IrPSe (Pca2₁, No. 29)
functional: r²SCAN
ρ_calc: 10.10 g/cm³
formation energy with respect to competing phases: -137 meV atom⁻¹
cohesive energy (E_coh): 5.10 eV atom⁻¹
experiment: IrPSe (pyrite-type derivative): density 10.3 g/cm³ (298 K, ordered, X-ray density)

BaBe₂N₂ (P4/mbm, No. 127)
functional: r2SCAN+rVV10
ρ_calc: 4.56 g/cm³
formation energy with respect to competing phases: 10 meV atom⁻¹
cohesive energy (E_coh): 5.10 eV atom⁻¹

Bi₄Te₃S₃ (Pm, No. 6)
functional: GGA-PBE
ρ_calc: 6.61 g/cm³
formation energy with respect to competing phases: 5 meV atom⁻¹
cohesive energy (E_coh): 2.96 eV atom⁻¹

RbLu₂F₇ (Fd3̄m, No. 227)
functional: GGA-PBE
ρ_calc: 5.73 g/cm³
formation energy with respect to competing phases: 39 meV atom⁻¹
cohesive energy (E_coh): 5.49 eV atom⁻¹

Zn2NBr (I-42d)
functional: r2SCAN+rVV10
ρ_calc: 5.36 g/cm³
formation energy with respect to competing phases: 15 meV atom⁻¹
cohesive energy (E_coh): 2.92 eV atom⁻¹

BaSrB₂O₅ (P1̄, No. 2)
functional: r²SCAN
ρ_calc: 4.10 g/cm³
cohesive energy (E_coh): 6.36 eV atom⁻¹

vacancy-ordered double perovskite Rb2PdCl6 (Fm-3m)
functional: GGA-PBE
ρ_calc: 3.06 g/cm³
formation energy with respect to competing phases: -99 meV atom⁻¹
cohesive energy (E_coh): 2.76 eV atom⁻¹

Pr2CoPtO6 (P21/c)
functional: r2SCAN+U
ρ_calc: 8.41 g/cm³
formation energy with respect to competing phases: -38 meV atom⁻¹